| Crystal | Case | Method | Remark | Activation barrier (from the adsorbed state) [eV] | Overall barrier (largest rise from any state to a later one, desorption included) [eV] |
|---|---|---|---|---|---|
| OH-covered a-InGaZnO4 with 6.9 OH nm⁻² | reaction O-H* + HfCl4 → O-HfCl3* + HCl (first ligand exchange), periodic surface cell, 1.16 nm² | r2SCAN+rVV10 | this method missed its lab check on barriers; a more strongly bound state lies off this path; one patch of a glass that a learned potential made | 1.14 | 1.33 |